Calculated properties

rhombohedral Al5N2P2As (space group R3m, rhombohedral) (uniaxially strained by -3% along [1-100]) was studied in HSE06, where its V/N equals 16.3 Å³ per atom.
orthorhombic ZnPt2In (space group Pmm2, orthorhombic) was studied in r2SCAN (remark: without LO-TO splitting), where its top zone-centre optical mode equals 191 cm⁻¹.
rhombohedral ordered Mg0.5Zn0.5Te (space group R3m, rhombohedral) (biaxial ε∥ = -0.75%, (0001) plane) was studied in LDA, where its theoretical direct band gap equals 1.184 eV.
Within MACE-MPA-0 (machine-learned potential), monoclinic Fe2Pt2Ga (space group C2/m, monoclinic) is found to have a highest Gamma-point phonon wavenumber of the calculated cell of 198.8 cm⁻¹.
hexagonal MgCuP (space group P63mc, hexagonal) was studied in TPSS (remark: doubtful: it includes the strain energy of another functional's geometry), where its relative total energy (F-43m phase taken as zero) equals -35.90 meV/atom.
Within HSE06, hexagonal Cr2AlB (space group P63/mmc, hexagonal) (uniaxially strained by +1.6% along [11-20]) is found to have a lowest optical-branch frequency at the BZ center (negative for an imaginary mode) of 139.5 cm⁻¹.
Within HSE06, monoclinic Pb2Sn2Se2TeS (space group Cm, monoclinic) (uniaxially strained by +0.8% along [010]) is found to have a unit-cell parameter a of 14.54 Å, a b-axis length of 4.365 Å, a c-axis length of 7.471 Å, a calculated density of 6.878 g/cc, a mean nearest-neighbour (NN) spacing of 2.909 Å and a shortest center-to-vertex distance in the Te coordination polyhedron of 3.034 Å.
D022 TaPd3 (uniaxially strained by +1.2% along [100]) was studied in v2-sregTM, where its theoretical band gap equals 0.00 eV.
Within MACE-MPA-0 (machine-learned potential), hexagonal Ti3Ir2Ga3 (space group P-62m, hexagonal) (fixed Ti3Co2Ga3 cell) is found to have a lowest optical-branch frequency at the BZ center (negative for an imaginary mode) of 102.6 cm⁻¹.
Within r2SCAN, orthorhombic Zr4RuCu (space group Cmmm, orthorhombic) (biaxial ε∥ = -0.5%, (100) plane) (remark: without LO-TO splitting) is found to have a top zone-centre optical mode of 232 cm⁻¹.
trigonal BaSr2Al2MoO9 (space group P-3m1, trigonal) was studied in PBEsol, where its elastic stiffness constant C44 equals 81.31 GPa, its highest Gamma-point phonon wavenumber of the calculated cell equals 784.3 cm⁻¹, its formation energy referenced to the P-3m1 phases of Sr3Al2MoO9 and Ba3Al2MoO9 equals 8.367 meV/atom, its Hill-averaged Poisson ratio equals 0.251, its isotropic aggregate VP equals 7.153 km s⁻¹ and its shear sound speed (polycrystalline) equals 4.122 km s⁻¹.
AgInSnTe2Se2 (space group P1) was studied in SCAN+rVV10, where its effective mass of electrons equals 0.10 m0.
MgTiRhAl (space group F-43m) was studied in HSE06, where its theoretical direct band gap equals 1.862 eV.
Within OFR2, monoclinic InAl6Sb3As4 (space group C2/m, monoclinic) (at 8 GPa) is found to have a V/N of 19.1 Å³ per atom.
triclinic CuHg2GaTe2SeS (space group P1, triclinic) was studied in LDA (remark: doubtful: the gap is so narrow that the bands may be crossed or inverted), where its theoretical band gap equals 0.02 eV.
Within SCAN, Sn4S7Se (space group R3m) is found to have a theoretical band gap of 1.24 eV.